{"compound": "HfZrP2Cl2", "system": "sheet", "method": "DFT (PBEsol)", "electron affinity [eV]": 4.68}
{"compound": "α-SnO", "space_group": "P4/nmm", "system": "sheet, 1 layer", "measured": "bulk SnO (P4/nmm): smallest direct gap 2.5 eV", "method": "PBE+D3(BJ)", "calculated minimum direct band gap [eV]": 3.169}